{"compound": "reduced-density amorphous InGaZnO4 (ρ = 5.24 g cm⁻³)", "system": "19 non-hydroxyl O atoms (those within 4 Å of the defect) at an O vacancy holding two H (charge +2; as one H on metal and a hydroxyl; the missing O was bonded to 2 Ga and 2 Zn; nearest metals Ga at 1.8 Å, Ga at 1.9 Å, Zn at 2.6 Å, Zn at 3.4 Å and Zn at 3.6 Å)", "method": "r²SCAN", "remark": "not checked against measurements; a learned potential made the glass; includes a lasting rearrangement of the glass; without the cell's charged background, about 0.2 eV higher per unit of positive charge", "average initial-state O 1s core-level binding energy shift relative to the same atoms in the defect-free structure [eV]": 0.05}
{"compound": "In-Ga-Zn oxide (amorphous, 1:1:4 metal atomic ratio)", "system": "12 O atoms (those within 4 Å of the defect) at an O vacancy (charge 0; the missing O was bonded to 1 In, 1 Ga and 1 Zn; nearest metals Ga at 1.4 Å, Zn at 1.5 Å, In at 2.8 Å, Ga at 3.3 Å and Zn at 3.5 Å)", "method": "r²SCAN", "remark": "not checked against measurements; a learned potential made the glass", "average initial-state O 1s core-level binding energy shift relative to the same atoms in the defect-free structure [eV]": -0.09}